HSE06-D3(BJ)//r²SCAN+rVV10 run on Si(111), with one H on each top Si atom, reaction Si-H* + SiH2(NEt2)2 → Si-SiH2(NEt2)* + HNEt2 (ligand exchange on a hydrogen-ended surface), 1.15 nm² cell (remark: its k-points omit Γ, so the gap may be too wide) finished: calculated HOMO–LUMO gap of the thin slab before reaction (including surface states) = 1.85 eV, vacuum-referenced highest occupied level of the unreacted slab = -5.28 eV, position of the initial slab's lowest empty electronic state relative to E_vac = -3.43 eV, calculated energy gap of the reacted thin slab including surface states once any gaseous product has left = 1.85 eV, ε_HOMO of the product slab relative to the vacuum level after removal of any volatile product = -4.92 eV, lowest unoccupied energy level of the product slab with respect to vacuum, without any gaseous by-product = -3.07 eV
HSE06-D3(BJ)//r²SCAN+rVV10 run on NH2/NH-terminated a-Si3N4 (4.3 NH2 nm⁻², 4.3 NH nm⁻²), etch step (*N)3Si(OH) + H2O(g) → (*N)2Si(OH)2 + *NH (H2O breaking the Si-N back bond, with a neighbouring group of the surface as the proton's relay), at the Si atom initially bonded to one O (1.65 Å) and three N (1.74, 1.75, 1.77 Å), 1.75 Å bond cleaved, 1.16 nm² surface cell (remark: one patch of a glass that a learned potential made; one site of one small amorphous model; the surface is metastable, as it has a lower form) finished: calculated HOMO–LUMO gap of the thin slab before the step, including surface states = 4.47 eV, vacuum-aligned HOMO level of the starting slab = -5.33 eV, lowest unoccupied orbital energy of the initial slab on the absolute vacuum scale = -0.86 eV
HSE06-D3(BJ)//r²SCAN+rVV10 run on Si0.5Ge0.5(100) with coadsorbed OH (on every dimer Si) and H (on every dimer Ge) in an alternating-side pattern along the row, etch step (*Ge)2(*GeH)Si(OH) + HBr(g) → (*Ge)2(*GeH)SiBr + H2O(g) (HBr replacing OH), at the Si atom initially bonded to one O (1.66 Å) and three Ge (2.39, 2.39, 2.46 Å), 1.66 Å bond cleaved, 1.22 nm² surface cell (remark: its k-points omit Γ, so the gap may be too wide; one random arrangement of the alloy) finished: calculated HOMO–LUMO gap of the thin slab before the step, including surface states = 1.89 eV, vacuum-aligned HOMO level of the starting slab = -4.99 eV, lowest unoccupied orbital energy of the initial slab on the absolute vacuum scale = -3.10 eV, calculated band gap of the thin slab at the transition state, including surface states = 1.89 eV, calculated thin-slab E_gap incl. surface states after reaction and desorption of any volatile product = 1.91 eV, position of the slab's highest occupied electronic level after the step and loss of any gaseous product (vacuum level set to zero) = -5.17 eV
HSE06-D3(BJ)//r²SCAN+rVV10 run on hydroxylated α-cristobalite SiO2(101) (4.9 OH/nm², single silanols), etch step (*O)2Si(OH)2 + H2O(g) + NH3(g) → (*O)Si(OH)3 + *OH + NH3(g) (H2O breaking the Si-O back bond, with NH3 as the proton's relay; once the site has reacted with 1 H2O), cell area 1.63 nm² finished: calculated HOMO–LUMO gap of the thin slab before the step, including surface states = 7.73 eV, vacuum-aligned HOMO level of the starting slab = -9.36 eV, lowest unoccupied orbital energy of the initial slab on the absolute vacuum scale = -1.63 eV, calculated thin-slab E_gap incl. surface states after reaction and desorption of any volatile product = 7.16 eV, position of the slab's highest occupied electronic level after the step and loss of any gaseous product (vacuum level set to zero) = -8.62 eV, vacuum-aligned lowest unoccupied level of the product slab, free of gaseous products = -1.46 eV
HSE06-D3(BJ)//r²SCAN+rVV10 run on (2×1)-reconstructed Ge(100) surface with each dimer atom capped by a single Cl, etch step (*Ge)2(*GeCl)GeCl + HF(g) → (*Ge)2GeClF + *GeHCl (HF breaking the Ge-Ge dimer bond), cell area 1.28 nm² (remark: its k-points omit Γ, so the gap may be too wide) finished: calculated HOMO–LUMO gap of the thin slab before the step, including surface states = 1.69 eV, vacuum-aligned HOMO level of the starting slab = -6.67 eV, lowest unoccupied orbital energy of the initial slab on the absolute vacuum scale = -4.98 eV, calculated band gap of the thin slab at the transition state, including surface states = 1.60 eV, calculated thin-slab energy gap with the products still on the surface, taking surface states into account = 1.72 eV